DFT results

When the band of the bend of OH bonded to two Al (the lower in wavenumber of 2 such; one mode per cell) at the reacting site before the step O-H* + SiH3(NSi2H6) → O-SiH3* + disilazane on OH-terminated α-Al2O3(0001) with 15.3 bridging OH nm⁻² (1.4 nm² per periodic cell) is calculated with DFT (PBEsol) (remark: not checked against measurements; less sure, as it couples to atoms that were held; rough, from few k-points), the absolute IR intensity A per cell (E ∥ surface, both directions summed) is 440 km/mol. When the band of the Si-O stretch of O bonded to Hf and Si (one mode per cell) at the reacting site before the step O-H* + O-Hf(NEtMe)3* → (O)2Hf(NEtMe)2* + HNEtMe (earlier: Hf(NEtMe)4 binds at O-H and loses NEtMe as HNEtMe) on OH-terminated amorphous SiO2 (4.1 OH nm⁻²) (1.5 nm² per periodic cell) is calculated with r2SCAN+rVV10 (remark: not checked against measurements; one small patch, and a learned potential made the glass), the IR intensity per cell from the dynamic dipole normal to the surface is 250 km/mol.